Calculated properties

r2SCAN gives Sc4CON2 [R-3m] (spin-orbit: if heavy) a logarithmic average phonon frequency ω_log in r2SCAN, including any spin-orbit correction of 36.6 meV and a r2SCAN λ⟨ω²⟩ with spin-orbit correction where applied of 611 meV².
HSE06 predicts that HfSi2O6 [C2] has a calculated smallest direct gap of 7.13 eV and a calculated band gap with SOC of 6.88 eV.
r2SCAN+U gives Ta2V4O9 [P-3c1] a lowest energy among non-FM spin configurations, referenced to FM of -184 meV per magnetic atom.
rev-vdW-DF2 gives GaSb(BO3)2 [R-3] a density of 4.90 g/cm3 and an E_hull (compound itself excluded from the hull) of 50 meV/atom.
HSE06 gives Bi2Ge3Se6 [P21] a calculated VBM–CBM gap of 0.00 eV.
r2SCAN+rVV10 predicts that ordered K0.5Na0.5AlSb4 [Pmn21] (temperature: 300) has a lattice thermal conductivity along [001] at room temperature obtained by solving the BTE with r2SCAN force constants of 0.49 W/(m K).
r2SCAN gives the (001) surface plane of ordered K0.25Li0.75LuSiO4 [P1] a surface energy of 0.92 J m-2.
r2SCAN gives Na2Hg7 [R-3m] (no spin) a density of 10.79 g/cm3, an energy of cohesion of 0.78 eV atom⁻¹ and a DOS at the Fermi level of 0.359 per eV per atom.
rev-vdW-DF2 predicts that Pd2RhSe4 [R-3m] has an enthalpy of formation of -0.29 eV atom⁻¹.
G₀W₀@r2SCAN gives ordered Ba0.5Sr0.5O [Fd-3m] (gap: G0W0) a calculated minimum direct G0W0 band gap without excitonic effects of 4.47 eV.
r2SCAN predicts that La4O4S3 [Amm2] has a density of 5.38 g/cm3, an E_hull (compound itself excluded from the hull) of 1 meV/atom and an energy of cohesion of 6.42 eV atom⁻¹.
r2SCAN+rVV10 predicts that InRh3S6 [I41/amd] has a shear modulus μ of 34 GPa and a Young's modulus of 91 GPa.
G₀W₀@PBEsol predicts that Fe3Ni [P4/mmm] has a τe at 2 eV (G₀W₀, PBEsol starting point) of 2.9 fs, an inelastic mean free path λ for electrons at 2 eV from one-shot GW with a PBEsol starting point of 1.0 nm, an inelastic mean free path λ for electrons at 5 eV from one-shot GW with a PBEsol starting point of 1.1 nm, a G0W0/PBEsol hot-hole lifetime at 2 eV of 2.9 fs, a hole λ_inel (2 eV, G₀W₀ on PBEsol) of 0.5 nm and a ratio of majority-spin to minority-spin electron inelastic mean free paths at 2 eV (G0W0 on PBEsol) of 22.9.
HSE06 gives SrV3O9 [C2221] a calculated VBM–CBM gap of 1.55 eV.
r2SCAN predicts that Mg3Al4C4S [R-3m] has an atomic volume of 12.3 Å^3/atom.
rev-vdW-DF2 predicts that Mg2Sb2Te5 [P-3m1] has an enthalpy of formation of -0.44 eV atom⁻¹.